Computed values

We ran r2SCAN+rVV10 on SiMe2(NMe2)2 adsorbed on amorphous SiO2 with 4.1 OH per nm² (undissociated, 0.69 molecules/nm²) (remark: one small patch, and a learned potential made the glass; the surface is metastable, as it has a lower form) and found that its deformation energy of the surface is 0.32 eV, its deformation energy of the adsorbate is 0.19 eV, its interaction energy of the deformed adsorbate and surface is -1.81 eV and its nonlocal dispersion term of the adsorption energy is -0.41 eV.